| Crystal | Case | Method | Remark | As 3d core-level shift (CLS) from the mean binding energy inside the In$_{0.5}$Ga$_{0.5}$As in the absence of the defect [eV] |
|---|---|---|---|---|
| Al$_2$O$_3$/In$_{0.5}$Ga$_{0.5}$As(110) interface | As atom (bonded to 1 Si at 2.34 Å, 1 Ga at 2.53 Å and 1 In at 2.72 Å; bonded to the added Si; 0.6 Å into the In0.5Ga0.5As from the interface) at a Ga dangling bond (backed by three As) with Si in place of the Ga (charge +2; 1.4 Å into the In0.5Ga0.5As from the interface) in a stack | r²SCAN ΔSCF on HSE06 geometries | atoms' shifts narrowly missed their lab check; one small model of the interface; the alloy is an ordered stand-in | 0.75 |